Within SevenNet-0 (machine-learned potential), YCd2InO5 (space group P63/mmc) (remark: without LO-TO splitting) is found to have a top optical phonon of 523 cm⁻¹.